According to r2SCAN meta-GGA, the Ti→Mn substitution at the coincident-site-lattice interface of C54 TiSi$_{2}$(001) and cubic 3C-SiC(111) (Si-terminated) (substituting on the most open Ti site, one solute atom per 0.59 nm², matched at 3:7 surface cells, rotated by 10.7°, SiC strained by 1.6% and 1%, with a the shortest axis and c the longest) (remark: not checked against measurements; an idealized interface, with no sites tried inside the SiC) has a segregation energy from a substitutional site in bulk TiSi2 (negative if bound) of 0.40 eV. According to r2SCAN meta-GGA, Ru substituting for Si at the coincidence interface of C54 TiSi2(001) with Ru(0001) (substituting on the most compressed Si site, one solute atom per 0.79 nm², matched at 1:3 surface cells, rotated by 29.9°, Ru strained by 2% and 1.4%, with a the shortest axis and c the longest) (remark: not checked against measurements; an idealized interface, with no sites tried inside the Ru) has a segregation energy from a substitutional site in bulk TiSi2 (negative if bound) of -0.90 eV. According to r2SCAN meta-GGA, chlorine substituted on a Ti site at the CSL interface between C54-type TiSi$_{2}$(001) and N-terminated wurtzite AlN(000$\bar{1}$) (replacing Ti at a distance of 1.6 Å from the interface plane, one solute per 0.79 nm², 4:9 surface-cell ratio, relative rotation 0.1°, AlN under 2.5% and 1.9% strain, lattice constants a < b < c) (remark: not checked against measurements; an idealized interface, with no sites tried inside the AlN; the solute relaxes over 1 Å off that site) has a segregation energy from a substitutional site in bulk TiSi2 (negative if bound) of -2.59 eV.